Calculated properties

When La-for-W substitution in amorphous W36Si14N50 (averaged over sites) is calculated with PBEsol on r2SCAN geometries (remark: not checked against measurements; a learned potential made the glass; only 1 site gave a value; sites were chosen for an easy hop of the host's atom), the binding energy to a neighbouring W vacancy (positive if they attract) is 1.65 eV and the barrier to hop into a neighbouring W vacancy is 0.78 eV.
We ran harmonic transition-state theory on r2SCAN+rVV10//rev-vdW-DF2 on the reaction CH3OH* → CH2OH* + H* on Mo(110) precovered with 10.7 O per nm² (1.12 nm² cell) (remark: the same calculation in rev-vdW-DF2 missed its lab check on clean surfaces' barriers; the layer has a lower arrangement that the search missed) and found that its log10 of the forward rate constant in s⁻¹ (200 °C) is 0.7, its log10 of the forward rate constant in s⁻¹ (300 °C) is 2.7 and its log10 of the forward rate constant in s⁻¹ (400 °C) is 4.1.
We ran DFT (r2SCAN) on Sc(Zr)-Cl(O) in monoclinic ZrO2 (P2_1/c, #14) (charge +2, on the O site with 3 Zr at 2.05 to 2.16 Å, atom: Cl with 2 O at 1.73 to 2.25 Å, 1 Sc at 2.45 Å and 4 Zr at 2.69 to 3.25 Å, part of the defect) and found that its Bader charge of Cl (ground state) is 0.04 e.
When Ba on Hf's site next to F on O's site in monoclinic HfO2 (P21/c) (charge 0, spin 1/2, on the O site with 3 Hf at a mean 2.08 Å, about C1 symmetry, nucleus: Hf with 7 O at 2.00 to 2.76 Å, 2.76 Å from the atom with the most spin) is calculated with hybrid DFT (HSE06) (remark: this charge is never the stable one; the isotropic part lacks core polarization), the principal ¹⁷⁷Hf hyperfine value (smallest in size) is -14.6 MHz, the principal ¹⁷⁷Hf hyperfine value (middle in size) is -15.5 MHz and the principal ¹⁷⁷Hf hyperfine value (largest in size) is -15.7 MHz.
When N(O) in hexagonal La2O3 (P-3m1, #164) (charge +4, at a 4-fold site of O, C1 but nearly Cs symmetry, local vibrational mode: the 2nd highest of 3, an asymmetric O-N-O stretch) is calculated with DFT (r2SCAN) (remark: its lab check passed, but had no case like this), the isotope shift of the harmonic wavenumber (¹⁵N in place of ¹⁴N at the defect's N) is -18.4 cm-1.
When a single Ge adatom on Ag(111) is calculated with transition-state theory on r2SCAN+rVV10 (remark: this method missed its lab check on barriers), the rate per path of hopping in the easiest direction (25 °C) is 9.2e+10 s⁻¹.
When interstitially incorporated C close to where the Al2O3 film meets the 4H-SiC(0001) substrate (2.8 Å into the amorphous Al2O3 from interface 1, the Si face, (0001), of 4H-SiC against Al2O3, bonded to 1 Al + 2 O at charge +2, bonded to 2 Al + 1 H + 1 O at charge -2) is calculated with TASK (remark: one site in one model; a metastable level in HSE06; its rebonding leaves an atom further out short of a bond; the defect moves or rebonds away from this site; the same calculation in HSE06 missed its lab check), the transition level above valence band of 4H-SiC (+1/0) is 0.53 eV.
When an N atom (in a molecule with no bond to the surface; bonded to 2 C and Sn; one of 3 alike) of intact adsorbed Sn(NMe2)4 on silylated SiO2 (α-cristobalite, (101) face) with 2.4 –OSi(CH₃)₃ and 2.4 residual OH per nm² (adsorption density 0.61 nm⁻²) is calculated with r2SCAN ΔSCF on r2SCAN+rVV10 geometries (remark: not checked against measurements; one of several forms of this termination; at best metastable, as a reacted form is lower), the core-level N 1s binding-energy shift (relative to N bonded to 2 C and Sn in gaseous Sn(NMe2)4) is -0.54 eV, the initial-state part of the N 1s shift (relative to N bonded to 2 C and Sn in gaseous Sn(NMe2)4) is 0.19 eV and the final-state (screening) part of the N 1s shift (relative to N bonded to 2 C and Sn in gaseous Sn(NMe2)4) is -0.73 eV.
We ran rev-vdW-DF2 on NH2NH adsorbed on Ru(0001) with an F precoverage of 11.8 nm⁻² (surface cell area 1.02 nm²) and found that its shortest bond from adsorbate N to surface Ru is 2.09 Å, its N-H bond length within the adsorbate is 1.04 Å and its N-N bond length within the adsorbate is 1.43 Å.
When an In atom (bonded to 5 O; 3.48 Å from the defect) at an O vacancy holding one H (charge -1; as H on metal; the missing O was bonded to 2 In, 1 Ga and 1 Zn; nearest metals Ga at 2.1 Å, In at 2.1 Å, Zn at 2.5 Å, In at 2.5 Å and In at 3.6 Å) in amorphous InGaZnO_x (In/Ga/Zn molar ratio 3/2/1) is calculated with LAK on r2SCAN geometries (remark: such values missed their lab check, which had only other elements; a learned potential made the glass; metals trap two of the electrons, and in HSE06 such forms are almost never as stable as charge +1; includes a lasting rearrangement of the glass), the quadrupole coupling C_Q of ¹¹⁵In is -184 MHz.
When Na(Pb) in galena (PbS) (Fm-3m, #225) is calculated with DD-RSH-CAM + a hydrogenic model with r2SCAN's band mass (remark: spin-orbit coupling matters here, and is left out; this method missed its lab check), the transition level above valence band (0/-1) is 0.00 eV and the transition level below conduction band (0/-1) is 0.59 eV.
We ran HSE06 on r2SCAN+rVV10 geometries on polar orthorhombic (Pca21) ZrO2 with Sc on 6.25% of the cation sites and V on 6.25% of the cation sites (zero stress, single Zr28Sc2V2O64 SQS, homogeneous polarization switching via the tetragonal phase) and found that its computed band gap (at the transition state) is 3.65 eV.
We ran hybrid DFT (HSE06) on Si(Hf)-B(Si) in hafnon (HfSiO4) (charge -2, spin 1/2, about Cs symmetry, nucleus: B with 4 O at 1.46 to 1.54 Å, part of the defect, 2.41 Å from the atom with the most spin) (remark: in a test radical the isotropic part was over 25% off the all-electron value) and found that its isotropic ¹¹B hyperfine coupling a is -0.52 MHz and its axial ¹¹B hyperfine coupling b (A∥ = a + 2b) is 0.61 MHz.
We ran LC-ωPBE-D3(BJ)/SMD//B3LYP-D4 on the aqueous peroxyacetic-acid/HF oxidation of the Si-Ge bond in SiH2(OH)-GeH3 (a SiGe cluster model) (3 additional explicit waters, 1 M preassociated etchant, alternative (not the lowest) path, multistep oxidation) (remark: this method missed its lab check; ωB97M-V's barriers for Ge and SiGe are far above those from measured etch rates) and found that its Gibbs energy barrier at 25 °C (largest rise from the reactants or any minimum reached first) is 114.6 kJ/mol.
When hexagonal WSe2 (P6_3/mmc, #194) (2H, (10-10)[-12-10] shear, all other stress components relaxed) is calculated with r2SCAN+rVV10 (remark: not checked against measurements), the engineering shear strain at the peak stress is 21 %.
We ran DD-RSH-CAM on Ir on Mg's site in Mg3CdTe4 (P-43m) (an ordered alloy) (remark: spin-orbit coupling matters here, and is left out; less sure for a partly filled d or f shell) and found that its transition level above valence band (+2/+1) is 0.31 eV, its transition level below conduction band (+2/+1) is 3.05 eV, its transition level above valence band (+1/0) is 0.76 eV, its transition level below conduction band (+1/0) is 2.60 eV, its transition level above valence band (0/-1) is 2.35 eV and its transition level below conduction band (0/-1) is 1.00 eV.
We ran r2SCAN+rVV10 on a surface C atom (bonded to H and 3 Si; 0.1 Å below the adsorbate-free surface's top heavy atom) beside reacted acetic acid (split into C2H3O2 (on C and Si) and H (on C)) on 4H-SiC slab with a bare (11-20) face (adsorption density 0.93 nm⁻²) (remark: other products may be lower) and found that its bond length C-H is 1.09 Å, its shortest bond length C-Si is 1.80 Å and its longest bond length C-Si is 1.89 Å.
We ran r2SCAN+rVV10 on Ca and Ti co-doped wurtzite AlN (8.33% and 8.33% of cation sites, respectively) ((0001) thin film, in-plane biaxial strain +2%, one Al40Ca4Ti4N48 quasirandom supercell, homogeneous ferroelectric switching along the path through the planar h-BN-like configuration) (remark: not checked against measurements) and found that its switching barrier is 232.7 meV per formula unit, its energy of the reversed state relative to the start, with the dopants left in place is 15.3 meV per formula unit and its spontaneous polarization (half the charge switched along c) is 116.7 μC/cm².
We ran r2SCAN with semicore states on a Ga atom (bonded to 4 O at 1.85 to 1.90 Å) (the higher in coupling of 2 such) in a-In-Ga-O (cation ratio In:Ga = 1:1) (non-defective cell, melt-quench realization 7) (remark: such values missed their lab check; a learned potential made the glass) and found that its quadrupole coupling C_Q of ⁷¹Ga is 16.9 MHz.
When the dissociation of SiH3CH3* into SiH2CH3* and H* on the Si-terminated NbSi2(10-12) surface precovered with 13.7 Si atoms/nm² (surface cell area 1.53 nm²) is calculated with RPBE//rev-vdW-DF2 (remark: the layer has a lower arrangement that the search missed), the reverse activation barrier from the separately adsorbed products is 1.76 eV and the energy of the transition state relative to the gas-phase reactant is 1.08 eV.
We ran HSE06 + a hydrogenic model with r2SCAN's band mass on N(Se) in cubic ordered Mg0.125Zn0.875Se (F-43m, #216) (ordered alloy, 16e Wyckoff site, mixed Zn3Mg1 coordination shell, average bond length 2.47 Å) (remark: the host's gap may be too narrow; not checked against measurements) and found that its transition level above valence band (0/-1) is 0.13 eV and its transition level below conduction band (0/-1) is 2.37 eV.
We ran optB88-vdW//rev-vdW-DF2 on the reaction Ir(EtCp)(cod)* → Ir(cod)* + (EtCp)* on Ir(100) (cod: 1,5-cyclooctadiene) (remark: the same calculation in rev-vdW-DF2 missed its lab check; DFT didn't follow the whole path) and found that its activation barrier from the adsorbed reactant is 0.20 eV and its energy of the transition state relative to the gas-phase reactant is -1.63 eV.
We ran RPBE on a single Co adatom on a 1-ML pseudomorphic Ni overlayer on Cu(111) (remark: the same calculation in r2SCAN+rVV10 missed its lab check on metal adatoms; the added element's arrangement is assumed) and found that its adsorption energy from the free atom (negative if bound) is -3.288 eV.
When SiH3CH3 adsorbed on the Si-terminated TaSi2(10-12) surface pre-covered by 15.7 F nm⁻² (surface cell area 1.53 nm²) is calculated with rev-vdW-DF2 (remark: this method missed its lab check on clean surfaces; the surface itself rearranges; the layer rearranges into a lower form than its reference; the layer has a lower arrangement that the search missed; the search may have missed a lower arrangement of the layer; may include a further rebuilding of the surface), the adsorption energy (negative if bound) is -0.31 eV.
We ran optB88-vdW//rev-vdW-DF2 on the reaction SiH2I2* → SiHI2* + H* on Ni-terminated δ-Ni2Si(100) (axes b < a < c) precovered with 5.7 I per nm² (1.05 nm² cell) (remark: the same calculation in rev-vdW-DF2 missed its lab check on clean surfaces' barriers; an adsorbed state may be short-lived) and found that its activation barrier from the adsorbed reactant is 0.27 eV.
We ran PBE0-D3(BJ)//ωB97X-D3(BJ) on the protonolysis reaction Ga(CH3)2(NH2)(g) + NH3(g) → Ga(CH3)(NH2)2(g) + CH4(g) (remark: the same calculation in ωB97M-V missed its lab check on activation energies) and found that its activation enthalpy at 298 K (from separated reactants, singlet path) is 79.7 kJ/mol.
When In on Si's site next to interstitial Ni in diamond cubic Si (Fd-3m) (net spin 1 μB at charge 0 and 0 μB at charge -1, in a metastable form at charge 0) is calculated with hybrid DFT (HSE06), the transition level above valence band (0/-1) is 0.27 eV and the transition level below conduction band (0/-1) is 0.88 eV.
When polar orthorhombic (Pca21) ZrO2 with uncompensated vacancies on 1.56% of the O sites ((111) film at +2% biaxial strain, Zr32O63 cell, uniform polarization reversal through the tetragonal structure) is calculated with DFT (PBEsol) (remark: not checked against measurements), the switching barrier is 30.7 meV per formula unit, the energy of the reversed state relative to the start, with the dopants left in place is 2.2 meV per formula unit and the spontaneous polarization (half the charge switched along c) is 49.7 μC/cm².
We ran r2SCAN+rVV10 on a free-standing (011) film of 8 cation layers cut from polar orthorhombic (Pca21) Hf0.5Zr0.5O2 (polar axis c, Hf and Zr in alternate planes, with 2 × (F⁻ added on the positive face and O replaced by F on the negative face) per 37 Å² cell) (remark: not checked against measurements; it may have no barrier to the lower form; only metastable) and found that its spacing between cation layers 1 and 2 (counted from the polarization's positive face) is 1.523 Å, its spacing between cation layers 2 and 3 (counted from the polarization's positive face) is 1.850 Å, its spacing between cation layers 3 and 4 (counted from the polarization's positive face) is 1.699 Å, its spacing between cation layers 4 and 5 (counted from the polarization's positive face) is 1.720 Å, its spacing between cation layers 5 and 6 (counted from the polarization's positive face) is 1.712 Å and its spacing between cation layers 6 and 7 (counted from the polarization's positive face) is 1.819 Å.
We ran ωB97X-D3(BJ) on the product complex in the WOF3 + SiCl3F abstraction channel of the gas-phase WOF4 + SiCl3 reaction (spin doublet) and found that its W-F distance (bond that the reaction breaks) is 2.29 Å, its W-F Mayer bond order (bond that the reaction breaks) is 0.18, its Si-F distance (bond that the reaction forms) is 1.63 Å and its Si-F Mayer bond order (bond that the reaction forms) is 0.93.
We ran CCSD(T) with a fixed core hole on r2SCAN+rVV10 geometries on a Si atom (bonded to 2 F) of gaseous silicon difluoride (SiF2) (gas phase, single molecule) and found that its core-level Si 2p3/2 binding-energy shift (relative to Si bonded to 4 H in gaseous SiH4) is 2.82 eV.
We ran DFT (r2SCAN) on InSb (F-43m) with Si replacing 6.25% of the In atoms (9.0×10²⁰ cm⁻³) (neutral dopants in a periodic supercell, undoped r2SCAN+rVV10 lattice parameters) (remark: not checked against measurements) and found that its change from spin-orbit coupling in the Fermi level's depth in the band (undoped host with as many electrons in rigid bands) is -0.127 eV.